1. bare α-Al2O3 (1-102) substrate, Cl atom (bonded to Hf) of intact adsorbed HfCl4, areal coverage of 0.82 per square nanometer: r2SCAN on r2SCAN+rVV10 geometries ground-state QTAIM charge of Cl -0.61 e, q_Bader(Cl) with the core hole (hole charge included) 0.10 e, ΔN_Bader of the adsorbate (core-hole state minus ground state, overestimates charge transfer) 0.22
2. HfN (Fm-3m), interstitial Cl, most stable site, Cl takes a site of N and pushes that atom out, Cl next to 4 N and 6 Hf, host N displaced off the lattice sites: DFT (r2SCAN) Cl Bader charge -0.91 e, Bader atomic volume of chlorine 15.2 Å3
3. bare Cu2O (111) substrate, Cl atom (in Cl3Si; bonded to Si; one of 2 alike) of reacted SiCl4 (split into Cl3Si (on Cu and O) and Cl (on Cu)), areal coverage of 0.81 per square nanometer: r2SCAN on r2SCAN+rVV10 geometries (remark: another termination may be more stable; the surface is metastable, as it has a lower form; includes a rearrangement of the slab; other products may be lower) ground-state QTAIM charge of Cl -0.72 e
4. hydroxylated monoclinic ZrO2(-111), with 4.5 bridging OH per nm², Cl atom (in Cl2Hf; bonded to Hf, and to Zr of the surface) of the adsorbed product of the step O-H* + O-HfCl3* → (O)2HfCl2* + HCl (earlier: HfCl4 binds at O-H and loses Cl as HCl), coverage 0.75 per nm²: r2SCAN on r2SCAN+rVV10 geometries (remark: the product may have lower forms) ground-state QTAIM charge of Cl -0.70 e, q_Bader(Cl) with the core hole (hole charge included) 0.04 e, ΔN_Bader of the adsorbate (core-hole state minus ground state, overestimates charge transfer) 0.23
5. bare Ta(110) surface, Cl atom (in Cl3Hf; bonded to Hf) of the adsorbed product of the step HfCl4 → HfCl3* + Cl*, areal coverage of 0.81 per square nanometer: r2SCAN on r2SCAN+rVV10 geometries (remark: the product may have lower forms; a charge-transfer final state, so the main line may lie higher) q_Bader(Cl) with the core hole (hole charge included) 0.00 e, ΔN_Bader of the adsorbate (core-hole state minus ground state, overestimates charge transfer) 0.84
6. bare Rh(111), Cl atom (bonded to 3 Rh of the surface) of reacted SiHCl3 (split into Cl2Si (on Rh), H (on Rh) and Cl (on Rh)), coverage 1.01 per nm²: r2SCAN on r2SCAN+rVV10 geometries (remark: other products may be lower) ground-state QTAIM charge of Cl -0.40 e, q_Bader(Cl) with the core hole (hole charge included) -0.01 e, ΔN_Bader of the adsorbate (core-hole state minus ground state, overestimates charge transfer) 0.66
7. clean β-Si3N4(0001) slab, Cl atom (in Cl3Si; bonded to Si; one of 3 alike) of the adsorbed product of the step SiCl3* → SiCl2* + Cl* (earlier: Si2Cl6 dissociates at its bond to SiCl3; SiCl3 = trichlorosilyl), areal coverage of 0.67 per square nanometer: r2SCAN on r2SCAN+rVV10 geometries (remark: the surface is metastable, as it has a lower form; the product may have lower forms) ground-state QTAIM charge of Cl -0.73 e, q_Bader(Cl) with the core hole (hole charge included) 0.01 e, ΔN_Bader of the adsorbate (core-hole state minus ground state, overestimates charge transfer) 0.39, range of initial-state Cl 2p3/2 core-level shifts among like atoms (max − min) 0.29 eV
8. hydroxylated bixbyite In2O3(111), with 3.4 bridging OH per nm², Cl atom (in AlCl2; bonded to Al; accepting an H bond from O) of the adsorbed product of the step O-H* + AlCl3 → O-AlCl2* + HCl, coverage 0.56 per nm²: r2SCAN on r2SCAN+rVV10 geometries (remark: the product may have lower forms) ground-state QTAIM charge of Cl -0.82 e, q_Bader(Cl) with the core hole (hole charge included) 0.01 e, ΔN_Bader of the adsorbate (core-hole state minus ground state, overestimates charge transfer) 0.13
9. Ta2AlC (P63/mmc), interstitial Cl, most stable site, Cl next to 2 Ta and 3 Al: DFT (r2SCAN) Cl Bader charge -1.24 e, Bader atomic volume of chlorine 18.0 Å3
10. bare C54-TiSi2(001), Cl atom (bonded to Ti of the surface; one of 2 alike) of reacted SOCl2 (split into S (on Si and Ti), O (on Si and Ti) and 2 × Cl (on Ti)), coverage 0.64 per nm²: r2SCAN on r2SCAN+rVV10 geometries (remark: the thin slab distorts; the surface is metastable, as it has a lower form; other products may be lower) ground-state QTAIM charge of Cl -0.61 e, q_Bader(Cl) with the core hole (hole charge included) -0.01 e, ΔN_Bader of the adsorbate (core-hole state minus ground state, overestimates charge transfer) 0.46
11. bare 4H-SiC(11-20), Cl atom (in C2H6ClSi; bonded to Si, and to Si of the surface) of reacted SiMe3Cl (split into C2H6ClSi (on C and Si) and CH3 (on Si)), coverage 0.93 per nm²: r2SCAN on r2SCAN+rVV10 geometries (remark: other products may be lower) ground-state QTAIM charge of Cl -0.78 e, q_Bader(Cl) with the core hole (hole charge included) -0.08 e, ΔN_Bader of the adsorbate (core-hole state minus ground state, overestimates charge transfer) 0.24